{"compound": "PSc", "space_group": "P6₃/mmc, hexagonal", "method": "DFT (PBEsol)", "remark": "doubtful", "DOS near EF (about ±0.2 eV) [states/eV per atom]": 0.075}
{"compound": "CNTaV", "space_group": "Pmm2, orthorhombic", "system": "+1.5% uniaxial strain along [100]", "method": "PBE+rVV10L", "DOS near EF (about ±0.2 eV) [states/eV per atom]": 0.675}
{"compound": "Cr₃Se₄", "system": "2D form", "method": "RPBE", "DOS near EF (about ±0.2 eV) [states/eV per atom]": 0.456, "spin polarization P close to the Fermi level [%]": 97.89, "largest atomic spin magnetic moment [μ_B]": 3.548}
{"compound": "L1₀-ordered AgAu", "system": "+1% uniaxial strain along [100]", "method": "DFT (PBEsol)", "DOS near EF (about ±0.2 eV) [states/eV per atom]": 0.279, "mean Fermi velocity ⟨vF⟩ [10⁵ m/s]": 12.40, "strain-induced change in total energy [meV/atom]": 0.287, "tension-positive uniaxial stress [GPa]": 0.653}
{"compound": "S", "space_group": "Pm3̄m, cubic", "method": "DFT (PBEsol)", "DOS near EF (about ±0.2 eV) [states/eV per atom]": 0.445, "arithmetic mean of the Voigt and Reuss shear moduli [GPa]": 18.99, "Young's modulus E in the Hill approximation [GPa]": 53.53, "second-order elastic constant C11 [GPa]": 150.5, "second-order elastic constant C12 [GPa]": 72.87, "second-order elastic constant C44 [GPa]": 11.25, "experimental value": "S (Fddd): Young's modulus 19.5 GPa; S (orthorhombic, Fddd): shear modulus 5.3 GPa (single crystal, 298 K, isotropic average)"}
{"compound": "HfN₂W", "space_group": "P3̄m1, trigonal", "method": "r2SCAN meta-GGA", "DOS near EF (about ±0.2 eV) [states/eV per atom]": 0.198, "mean Fermi velocity ⟨vF⟩ [10⁵ m/s]": 4.382}
{"compound": "AlInNSb", "space_group": "Cm, monoclinic", "system": "+2% biaxial strain in the (010) plane, other dimensions held", "method": "DFT (PBEsol)", "DOS near EF (about ±0.2 eV) [states/eV per atom]": 0.243, "direction-averaged in-plane stress σip (positive for tension) [GPa]": 1.922}
{"compound": "MoW₂Zr", "space_group": "P2/m, monoclinic", "system": "+4.5% shear strain between [001] and [010]", "method": "SCAN", "DOS near EF (about ±0.2 eV) [states/eV per atom]": 0.777, "mean Fermi velocity ⟨vF⟩ [10⁵ m/s]": 4.894}
{"compound": "CaNPTi", "space_group": "R3m, rhombohedral", "method": "DFT (PBEsol)", "DOS near EF (about ±0.2 eV) [states/eV per atom]": 0.250, "mean Fermi velocity ⟨vF⟩ [10⁵ m/s]": 5.133}
{"compound": "WReO6", "space_group": "P4/mmm", "system": "-3.6% biaxial strain in the (001) plane", "method": "DFT (PBEsol)", "DOS near EF (about ±0.2 eV) [states/eV per atom]": 0.161, "strain-induced change in total energy [meV/atom]": 88.85, "direction-averaged in-plane stress σip (positive for tension) [GPa]": -31.36}
{"compound": "GaLi₂SbZn₂", "space_group": "R3m, rhombohedral", "method": "DFT-LDA", "DOS near EF (about ±0.2 eV) [states/eV per atom]": 0.277}
{"compound": "NbO₆Sr₂Ti", "space_group": "P4/mmm, tetragonal", "system": "-0.8% biaxial strain in the (110) plane", "method": "WC", "DOS near EF (about ±0.2 eV) [states/eV per atom]": 0.205, "strain-induced change in total energy [meV/atom]": 2.201, "direction-averaged in-plane stress σip (positive for tension) [GPa]": -3.561}
{"compound": "SnGeSi", "space_group": "P3m1", "system": "-1.2% uniaxial strain along [0001]", "method": "r2SCAN meta-GGA", "DOS near EF (about ±0.2 eV) [states/eV per atom]": 0.026, "strain-induced change in total energy [meV/atom]": 1.618, "tension-positive uniaxial stress [GPa]": -1.582}
{"compound": "AlNi", "space_group": "P4/nmm, tetragonal", "system": "on the lattice of NiCu", "method": "r2SCAN meta-GGA", "DOS near EF (about ±0.2 eV) [states/eV per atom]": 0.487, "mean Fermi velocity ⟨vF⟩ [10⁵ m/s]": 5.423}
{"compound": "NbNBr", "space_group": "Pmn21", "method": "r2SCAN+D3(BJ)", "DOS near EF (about ±0.2 eV) [states/eV per atom]": 0.420}
{"compound": "Sn4SiGe5", "space_group": "Imm2", "system": "+3% biaxial strain in the (001) plane, other dimensions held", "method": "DFT (PBE)", "DOS near EF (about ±0.2 eV) [states/eV per atom]": 0.123, "strain-induced change in total energy [meV/atom]": 16.59, "direction-averaged in-plane stress σip (positive for tension) [GPa]": 2.914}